Calculated properties

We ran r2SCAN with HSE06 band edges on an Al substitutional on Ga in Rh2O3(II)-type Ga2O3 (at the defect's most favorable μ limit) and found that its defect formation energy at mid-gap is 0.41 eV.